Simulation summary

monoclinic FrCu₂Cl₆ (space group C2/m) by HSE06 hybrid DFT => theoretical bandgap 0.63 eV
orthorhombic LaZn₂GeN (space group Cmcm) by HSE06 hybrid DFT => theoretical bandgap 0.00 eV
SrCaFeSnO6 (space group F-43m) by HSE06 hybrid DFT => theoretical bandgap 0.00 eV
KGaH2 (space group Pnma) by HSE06 hybrid DFT => theoretical bandgap 2.30 eV
monoclinic Tl₃VBr₇ (space group C2) by HSE06 hybrid DFT => theoretical bandgap 0.12 eV
monoclinic La₄CN (space group P2/m) by r²SCAN+rVV10 => theoretical bandgap 0.00 eV
tetragonal ScRu₂Ga (space group P4/mmm) by r2SCAN meta-GGA => theoretical bandgap 0.00 eV
monoclinic FrNp₂O₇ (space group P2/m) by r2SCAN meta-GGA => theoretical bandgap 0.11 eV